lone W ad-atom on Ag(111); r²SCAN+rVV10; nearest Ag neighbor distance at the minimum-energy binding site 2.75 Å; perpendicular height over the clean surface's highest atom, in the most favorable site 2.11 Å; Bader charge at the most stable site 0.25 e; adatom local spin magnetic moment, magnitude, by Hirshfeld analysis at the energetically most favourable site 4.37 Bohr magnetons; energy cost of moving from the fcc to the hcp hollow 0.015 eV
a single Co adatom on one layer of pseudomorphic Ag on Mo(110); r²SCAN+rVV10 (remark: the clean slab's structure differs between functionals; the added element's arrangement is assumed); nearest Ag neighbor distance at the minimum-energy binding site 2.55 Å; perpendicular height over the clean surface's highest atom, in the most favorable site 1.82 Å; Bader charge at the most stable site 0.21 e; adatom local spin magnetic moment, magnitude, by Hirshfeld analysis at the energetically most favourable site 2.19 Bohr magnetons
single W adatom on one layer of pseudomorphic Ag on Pt(111); GGA-PBEsol (remark: the added element's arrangement is assumed); nearest Ag neighbor distance at the minimum-energy binding site 2.67 Å; perpendicular height over the clean surface's highest atom, in the most favorable site 2.08 Å; Bader charge at the most stable site 0.38 e; adatom local spin magnetic moment, magnitude, by Hirshfeld analysis at the energetically most favourable site 3.81 Bohr magnetons; energy cost of moving from the fcc to the hcp hollow 0.037 eV
Ru adatom on pseudomorphic 2 ML Ag/W(110); r²SCAN+rVV10 (remark: the added element's arrangement is assumed); shortest distance to an Ag atom at the transition state of the lowest-barrier hop 2.63 Å; Δz from the clean surface's topmost atom, at the saddle point of the hop with the lowest activation energy 2.07 Å; Bader charge in the transition state (TS) of the easiest hop 0.13 e; unsigned Hirshfeld spin moment of the adatom in the transition state for the easiest hop 2.87 Bohr magnetons